First-principles data

Task: estimate the r²SCAN + transition-state theory with a kT/h prefactor result for host O atom near the interface of a-HfO2 on a-In3GaZn2O8 (6.6 Å into the amorphous In3GaZn2O8 from interface 2, total charge +1, reaction: O-H → H on another O, sought towards the channel's middle) (remark: one path at one site in one model; may include a change elsewhere in the stack; not checked against measurements).
Answer: log10 of the forward rate constant (s⁻¹) from the ZPE-corrected barrier at 125 °C -4.2, log10 of the forward rate constant (s⁻¹) from the ZPE-corrected barrier at 400 °C 3.0, base-10 logarithm of the reverse rate constant (s⁻¹) including zero-point energy at 125 °C -4.1 and base-10 logarithm of the reverse rate constant (s⁻¹) including zero-point energy at 400 °C 3.1

Task: estimate the DFT-r2SCAN result for SrAu2Al2 (space group P4/nmm) (cell and coordinates from the r²SCAN meta-GGA).
Answer: areal ballistic conductance for transport normal to the (001) plane 0.290 ×10¹⁵ S/m², areal ballistic conductance for transport normal to the (100) plane 0.632 ×10¹⁵ S/m², areal ballistic conductance for transport normal to the (110) plane 0.602 ×10¹⁵ S/m², areal ballistic conductance for transport normal to the (101) plane 0.606 ×10¹⁵ S/m² and areal ballistic conductance for transport normal to the (111) plane 0.589 ×10¹⁵ S/m²

Task: estimate the r²SCAN+rVV10 result for a substrate-free Hf0.5Zr0.5O2 film 5 cation layers thick, cut parallel to the (101) plane of the tetragonal P42/nmc crystal (indices based on a 3.6 × 3.6 × 5.2 Å unit cell, alternating Hf/Zr layers, 1 substitution(s) of 2 F for one O per 45 Å² on each side) (remark: not checked against measurements).
Answer: mean bond length of F bound to 1 cation (at the face with the higher vacuum level) 1.90 Å, mean Bader charge of F bound to 1 cation (at the face with the higher vacuum level) -0.68 e, average metal–fluorine bond distance for F bonded to 2 cations on the side with the higher vacuum level 2.26 Å, average Bader charge of F bonded to 2 cations at the surface with the higher vacuum level -0.79 e, average metal–oxygen bond distance for O bonded to 3 cations on the side with the higher vacuum level 2.15 Å and average Bader charge of O bonded to 3 cations at the surface with the higher vacuum level -1.32 e

Q: What does r²SCAN+rVV10 on rev-vdW-DF2 geometries give for an ordered monolayer of the silanetriol C11H26O3Si (O-H* + R-Si(OH)3 → O-Si(OH)2R* + H2O, R = undecyl) on (101) face of α-cristobalite (SiO2) bearing 4.9 single silanol groups per square nanometre (molecules packed at 2.45 per nm², 1 to a cell) (remark: this kind of calculation missed its lab check; such changes were mostly too negative; the silanes aren't cross-linked)?
A: The work function shift ΔΦ on coating (vacuum-level step, excluding band bending) is 0.00 eV.

Q: What does r²SCAN+rVV10 give for the reaction SiH4(g) + H* → SiH3* + H2(g) (exchange with a surface group; the molecule's H atom bonds to the surface group's H atom, and the rest of the molecule stays on the surface) at a surface N atom on hydrogen-covered GaN(000-1) (0.75 ML H coverage, 1.05 nm² surface cell) (remark: not checked against measurements)?
A: The binding energy before reaction (negative if bound) is -0.43 eV, the E_rxn (separated products vs. separated reactants) is -0.30 eV, the ΔE_rxn from the separated reactants to the adsorbed products, prior to desorption is -0.40 eV and the product desorption energy is 0.10 eV.

Task: estimate the transition-state theory on optB88-vdW//r²SCAN+rVV10 result for bis(cyclopentadienyl)ruthenium adsorbed on a full inhibitor layer of 3-hexyne (bound by hexyne → C6H9* + ½ H2; 2.7 per nm²), less one molecule per cell, on clean (111) facet of Cu (10 Pa gas pressure, 1.48 nm² cell) (remark: not checked against measurements; with estimated vibrations).
Answer: log10(equilibrium coverage) of the molecularly adsorbed species at 250 °C, as a fraction of sites and with reactions neglected -3.6

Task: estimate the rev-vdW-DF2 result for Ir(CH2CHCHCH2)Cp adsorbed on Ir(211).
Answer: change in zero-point energy upon adsorption -0.09 eV, net adsorbate charge (Bader partitioning of the electron density) -0.16 e, work-function difference between the surface with and without the adsorbate, one adsorbate per 1.82 nm² -0.87 eV and highest unscaled harmonic adsorbate frequency ω_max 3120 cm⁻¹

Q: What does ωB97X-D3(BJ) give for gaseous TaCl2(NH2)⁻ (doublet, anion of: amidodichlorotantalum) (remark: a ground state's spin is unsure)?
A: The ZPE is 0.712 eV, the ω_min (harmonic) is 79 cm⁻¹ and the highest vibrational frequency in the harmonic approximation is 3579 cm⁻¹.

Q: What does transition-state theory on optB88-vdW//r²SCAN+rVV10 give for the reaction [C7H5O2]* + Ru(EtCp)2 → EtCp* + [C7H5O2]Ru(EtCp) (Ru(EtCp)2 = bis(ethylcyclopentadienyl)ruthenium) at a full inhibitor layer of benzoic acid (bound by PhCOOH + NH2* → C7H5O2* + NH3; 4.3 per nm²) on amorphous Si3N4 with surface densities of 4.3 NH2 and 4.3 NH per nm² (10 Pa gas pressure, 1.16 nm² cell) (remark: not checked against measurements; from a constrained structure, not a true saddle; its edge-sharing tetrahedra may be unusually reactive; one patch of a glass that a learned potential made; the slab has a lower form; with estimated vibrations)?
A: The base-10 logarithm of the unimolecular rate constant from the adsorbed state in s⁻¹ at 250 °C is -92.0.

Q: What does r²SCAN + T-matrix and Boltzmann transport give for Er at the Ga position in ZnInGaO4 (space group R3m) (ordered structure, neutral charge state, defect concentration 1×10²⁰ cm⁻³) (remark: this method missed its lab check; the real, disordered material conducts heat much less well)?
A: The mean phonon relaxation rate due to defect scattering at 0.5 THz is 0.016 ns⁻¹, the mean phonon relaxation rate due to defect scattering at 1 THz is 0.32 ns⁻¹, the mean phonon relaxation rate due to defect scattering at 1.5 THz is 2.7 ns⁻¹, the mean phonon relaxation rate due to defect scattering at 2 THz is 23 ns⁻¹, the mean phonon relaxation rate due to defect scattering at 3 THz is 57 ns⁻¹ and the mean phonon relaxation rate due to defect scattering at 4 THz is 32 ns⁻¹.

Task: estimate the rev-vdW-DF2 result for the C11b MoSi2(110) / one sheet of graphene / C11b MoSi2(110) junction (listed from the bottom up, matched at 4:13:4 surface cells, strained by up to 1.1%, each crystal's close-packed rows turned from the last one's by 16° then 16°, taking the sheet's zigzag rows) (remark: the same calculation in r2SCAN missed its lab check; an idealized interface).
Answer: work of adhesion (between the graphene and the upper MoSi2) 0.47 J/m²

Q: What does DFT-HSE06 give for F at the O position adjacent to Mg at the Ga position in monoclinic Ga2O3 (lowest-energy structure taken separately for each charge) (remark: the supercell may bias an open shell's anisotropy; not checked against measurements)?
A: The thermodynamic transition level ε(+1/0) relative to the valence band maximum at a hydrostatic volumetric strain of -1.5% is 0.475 eV, the thermodynamic transition level ε(+1/0) relative to the valence band maximum at a hydrostatic volumetric strain of +1.5% is 0.518 eV, the CTL (+1/0) referenced to the valence band edge, -2% in-plane biaxial strain on (001) is 0.475 eV, the CTL (+1/0) referenced to the valence band edge, +2% in-plane biaxial strain on (001) is 0.417 eV, the thermodynamic transition level ε(+1/0) relative to the valence band maximum, uniaxial stress along [100] giving -1% strain is 0.501 eV and the thermodynamic transition level ε(+1/0) relative to the valence band maximum, uniaxial stress along [100] giving +1% strain is 0.489 eV.

Task: estimate the r²SCAN+rVV10 result for a Cl atom (bonded to W) of intact adsorbed WCl5 on uncovered (0001) face of ruthenium (adsorbed at a surface density of 0.99 × 10¹⁴ per cm²) (remark: at best metastable, as a reacted form is lower).
Answer: bond distance R(Cl–W) 2.34 Å and vertical position with respect to the top non-H surface atom prior to adsorption 4.5 Å

Task: estimate the LAK on r²SCAN geometries result for an In atom (bonded to 6 O at 2.07 to 2.41 Å) in amorphous In-Ga-Zn oxide (In:Ga:Zn = 3:2:1) (defect-free, quenched sample 2) (remark: such values missed their lab check, which had only other elements; a learned potential made the glass).
Answer: indium-115 quadrupolar coupling C_Q 268 MHz

Q: What does DD-RSH-CAM give for C at the P position in GaP (remark: this method missed its lab check)?
A: The upper limit of the stable charge-state range is 0.00 e and the lowest thermodynamically stable charge state is -1 e.

Task: estimate the DFT-PBEsol result for polar orthorhombic (Pca21) HfO2 with Al on 6.25% of the cation sites and compensating vacancies on 1.56% of the O sites ((111) film at 0% biaxial strain, one quasi-random Hf30Al2O63 cell, uniform polarization reversal with the polar and spacer layers swapping roles) (remark: not checked against measurements; another path to the same state is lower).
Answer: ferroelectric switching energy barrier 59.4 meV per formula unit

Task: estimate the transition-state theory on optB88-vdW//r²SCAN+rVV10 (no better than guessing on published processes) result for the initial uptake of tricarbonyl(trimethylenemethane)ruthenium after the inhibitor butylamine (100 Pa; a layer with a one-molecule gap in each cell wherever it stays) on bare Ru(0001) surface versus a methylated amorphous SiO2 surface used to model SiOCH, with 2.8 Si-CH3 and 1.4 OH per nm² (precursor pressure of 10 Pa) (remark: r2SCAN+rVV10 missed its lab check on sticking probabilities; first steps on ideal surfaces, not a film's selectivity; one patch of a glass that a learned potential made; the limits are for a further step that takes 1 s or no time; the slab may have a lower form; this approach missed its lab check on selectivity; uptake on Ru(0001) may be too high; uptake on SiOCH may be too low).
Answer: lower limit of log10 r_uptake(Ru(0001)) − log10 r_uptake(SiOCH) at 250 °C 7.5, lower limit of log10 r_uptake(Ru(0001)) − log10 r_uptake(SiOCH) at 350 °C 7.0, orders of magnitude by which uptake on Ru(0001) is faster than on SiOCH at 250 °C, upper limit 9.1 and orders of magnitude by which uptake on Ru(0001) is faster than on SiOCH at 350 °C, upper limit 10.5

Task: estimate the rev-vdW-DF2 result for the fragmentation of surface-bound Mo(NH)F5 into surface-bound MoF5 and NH on the (001) face of beta-Mo2N terminated by molybdenum and nitrogen.
Answer: r(Mo···N) of the scissile bond in the transition structure 2.21 Å, magnitude of the TS imaginary frequency with the slab atoms held fixed 68 cm⁻¹, Q_ads^TS (Bader, net) -2.01 e and ZPE correction to the forward barrier -0.03 eV

Q: What does DFT-r2SCAN give for Ga interstitial in a-SiO2 (most stable site in each amorphous cell, cell-averaged) (remark: not checked against measurements; a learned potential made the glass)?
A: The (+/3+) transition level above the valence band is 0.44 eV and the (0/+) donor level above the valence band is 4.67 eV.

Task: estimate the CCSD(T)//ωB97X-D3(BJ) result for the gas-phase addition MoOF4 + HI → Mo(OH)F4I (remark: not checked against measurements).
Answer: H(products) − H(reactants) at 298 K 85.1 kJ/mol

Task: estimate the r²SCAN + Boltzmann transport with electron-phonon scattering result for B2 CaPd (remark: this method missed its lab check on Hall coefficients for a constant mean free path).
Answer: ordinary low-field Hall coefficient R_H at 295 K (negative for electrons) -2.89 ×10⁻¹⁰ m³/C and phonon-limited μ_H(295 K) 41 cm2/V·s

Task: estimate the transition-state theory on rev-vdW-DF2//r²SCAN+rVV10 result for the reaction Cl* + H* → HCl(g) (recombinative desorption) at an atom of a step's edge and the lower terrace's nearest (C-Cl and Si-H) on 4H-SiC(0001) with bilayer-height steps and H termination away from the reaction site (periodic surface cell, 2.62 nm²) (remark: r2SCAN+rVV10 missed its lab check on barriers).
Answer: log10(k/s⁻¹) at 1100 °C 5.8, log10(k/s⁻¹) at 1350 °C 7.1 and log10(k/s⁻¹) at 1600 °C 8.0

Q: What does r²SCAN-D4//ωB97X-D3(BJ) give for gaseous ZrF2Cl2 (name: dichlorodifluorozirconium)?
A: The first vertical ionization energy is 11.69 eV.

Q: What does DFT-r2SCAN give for BaRu3Sn6 (space group Cmcm) (r2SCAN-relaxed structure, c < a < b)?
A: The average Fermi velocity is 4.26 ×10⁵ m/s.